Simulation summary

rev-vdW-DF2//r²SCAN+rVV10 gives the reaction 1/2 S2(g) → S(surface) on initially bare 4H-SiC(11-20) after adsorption of 7.5 S per nm² (lateral cell area of 1.07 nm²) (remark: r2SCAN+rVV10 missed its lab check on metals) an average reaction energy from zero to this coverage of -2.25 eV and an average ΔE of reaction over the coverage range from 3.7 per nm² to the present coverage of -2.09 eV. r²SCAN molecular dynamics predicts that a primary knock-on oxygen atom in disilicon dinitride oxide (sinoite structure, c < b < a, PKA bonded to 2 Si, 200-atom supercell, 0 K, recoil along [-0.39 1 -0.21], 48° from the direction to a bonded neighbor, impact parameter 0.6 Å with the N atom 2.6 Å ahead, single trajectory, PKA energy 22.6 eV) has a displacement of the primary knock-on atom from its lattice site at 312.36 fs of 5.96 angstrom. rev-vdW-DF2//r²SCAN+rVV10 predicts that freestanding monolayer h-BN with adsorbed HCOOH (molecular adsorption, coverage 0.74 nm⁻²) (remark: not checked against measurements) has an energy of adsorption, negative when adsorption is favorable of -0.25 eV. transition-state theory on r²SCAN+rVV10 predicts that one H2O molecule in amorphous Y2Si2O7 (remark: not checked against measurements; a learned potential made the glass; may hold only below about 10^-6 Pa; for the intact gas, which may also react with the glass; uncertain by an order of magnitude or more; a real film may be far more permeable; in some cells the gas reacts beyond the saddle, or a lower path may be missing, or what the saddle joins is unconfirmed, or the barrier is only a lower bound for its path, or one of the path's saddles is unconfirmed, so the barrier may be too low, or the top is approximate, as no saddle converged) has a log10 permeability in mol/(m s Pa) at 25 °C (dilute-gas limit, median of 5 cells) of -38.2. optB88-vdW//rev-vdW-DF2 gives CH2CH* dissociation to CH2C* + H* at the (100) surface of iridium (remark: the same calculation in rev-vdW-DF2 missed its lab check) a forward barrier E_a,fwd, referenced to the adsorbed reactant of 0.80 eV. LAK on r²SCAN geometries predicts that an In atom (bonded to 6 O at 2.14 to 2.33 Å) in amorphous In-Ga-Zn oxide (In:Ga:Zn = 2:1:1) (defect-free, quenched sample 8) (remark: such values missed their lab check, which had only other elements; a learned potential made the glass) has a ¹¹⁵In nuclear quadrupole coupling constant (C_Q) of 209 MHz. rev-vdW-DF2 gives SiH2OC(CH3)(CHC(CH3)(O)) on Ru(10-11) (remark: this method missed its lab check; some starts fell apart, so it may be short-lived) a formation energy ΔE_f with respect to gaseous CH4, H2O, SiH4 and H2 of 1.46 eV. DFT (r2SCAN) predicts that mode I cleavage on (101) in hafnium oxide [#14] (monoclinic baddeleyite phase, a < b < c, β = 100°) (remark: this method missed its lab check; leaves out plastic flow and lattice trapping) has a mode I critical stress intensity factor from the Griffith criterion, minimized over crack-front directions of 1.05 MPa m^0.5 and a Griffith K_Ic for the toughest crack-front direction of 1.07 MPa m^0.5.